DFT results

1. CdI2-type CoBr2, with the lattice vectors of FeBr2: rev-vdW-DF2 mean distance to the nearest neighbour 2.567 Å, mean distance from the Co site to its 6 nearest neighbours 2.567 Å
2. orthorhombic KNaTe (Pnma, orthorhombic), with the lattice vectors of KNaSe: PBEsol mean distance to the nearest neighbour 3.048 Å, mean distance from the Te site to its 9 nearest neighbours 3.189 Å
3. Cs2SnPbCl6 (P4/mmm), +2% biaxial strain in the (001) plane, other dimensions held: PBEsol mean distance to the nearest neighbour 3.029 Å, shortest distance from Cs to its first shell of neighbours 3.941 Å, longest distance from Cs to its first shell of neighbours 4.016 Å
4. cubic WO3 (Im-3, cubic), shear strain of +1.8% between the [001] and [110] directions: PBE mean distance to the nearest neighbour 1.917 Å, shortest distance from O to its first shell of neighbours 1.917 Å, longest distance from O to its first shell of neighbours 1.918 Å
5. orthorhombic CuGaSe2 (Pmn2_1, orthorhombic), ε_biax = +2% in the (100) plane, all other strains zero: LDA mean distance to the nearest neighbour 2.383 Å, shortest distance from Ga to its first shell of neighbours 2.365 Å, longest distance from Ga to its first shell of neighbours 2.513 Å
6. cubic PbGe (F-43m, cubic), uniaxial ε_[111] = +1.6%, ε⊥ = 0: PBEsol mean distance to the nearest neighbour 2.743 Å, shortest distance from Ge to its first shell of neighbours 2.743 Å, longest distance from Ge to its first shell of neighbours 2.757 Å
7. tetragonal NiCu (P4/mmm, tetragonal), with the lattice vectors of AuCu: PBE mean distance to the nearest neighbour 2.740 Å, mean distance from the Ni site to its 12 nearest neighbours 2.771 Å
8. La2FeZrS6 (Fm-3m), on the lattice of La2FeTiS6: PBEsol mean distance to the nearest neighbour 2.384 Å, mean distance from the Zr site to its 6 nearest neighbours 2.395 Å
9. wurtzite InSb, shear strain of +0.75% between the [1-100] and [11-20] directions: LDA mean distance to the nearest neighbour 2.786 Å, shortest distance from In to its first shell of neighbours 2.786 Å, longest distance from In to its first shell of neighbours 2.796 Å
10. orthorhombic KTiOTe (Pmm2, orthorhombic), with the lattice vectors of KTiOSe: PBE mean distance to the nearest neighbour 2.262 Å, mean distance from the Te site to its 2 nearest neighbours 2.640 Å
11. orthorhombic HfZr2SiO8 (Amm2, orthorhombic), with the lattice vectors of HfZr2GeO8: r2SCAN mean distance to the nearest neighbour 1.931 Å, mean distance from the Si site to its 4 nearest neighbours 1.829 Å
12. GeBi2Te4, two-dimensional (2D) nanosheet, in-plane εxx = εyy = -1%: PBEsol mean distance to the nearest neighbour 2.989 Å, height between the outermost atoms 11.22 Å, shortest distance from Ge to its first shell of neighbours 2.801 Å, longest distance from Ge to its first shell of neighbours 2.801 Å
13. Zr3VS8, sheet: PBEsol mean distance to the nearest neighbour 2.452 Å, height between the outermost atoms 2.999 Å, lattice constant a 7.060 Å, mean distance from the Zr site to its 6 nearest neighbours 2.537 Å
14. layered Li2MnO3 (C2/m, monoclinic), uniaxial ε_[100] = +1.5%, ε⊥ = 0: PBEsol (remark: not the ground state) mean distance to the nearest neighbour 1.939 Å, shortest distance from O to its first shell of neighbours 1.894 Å, longest distance from O to its first shell of neighbours 2.172 Å
15. tetragonal Sn2Si3Ge5 (I-4m2, tetragonal), uniaxial ε_[110] = -2.4%, ε⊥ = 0: PBEsol mean distance to the nearest neighbour 2.442 Å, shortest distance from Sn to its first shell of neighbours 2.578 Å, longest distance from Sn to its first shell of neighbours 2.578 Å
16. tetragonal LuNi2B2C (I4/mmm, tetragonal), uniaxial ε_[110] = +1.5%, ε⊥ = 0: PBEsol mean distance to the nearest neighbour 1.839 Å, shortest distance from Lu to its first shell of neighbours 2.426 Å, longest distance from Lu to its first shell of neighbours 2.463 Å